1. rhombohedral rubidium potassium zinc phosphide (Rb2K2ZnP2) (space group No. 166), uniaxial strain ε = +2.4% along [1-100]: r2SCAN volume 37 Å³/atom
2. monoclinic Pb3Hg2S2Te3 (space group No. 8): PET-OMAD-S (machine-learned potential) volume 28 Å³/atom